Calculated properties

When TmIr3Ge7 (R-3c, no. 167) (wavelength: 920, thickness: 10) is calculated with DFT (r2SCAN), the spectral reflectance at 920 nm is 52 %, the plasmonic quality factor −ε_1/ε_2 at 920 nm is 0.00, the CIELAB L* is 76, the colour coordinate a* is 1, the b* is 0.0 and the C* is 1.